Calculated properties

gaseous La(iPrCp)3⁻, doublet, rearranged, anion of: tris(isopropylcyclopentadienyl)lanthanum | ωB97X-D3(BJ) | Hirshfeld atomic charge of La 0.42 e | Hirshfeld atomic spin population of lanthanum 0.60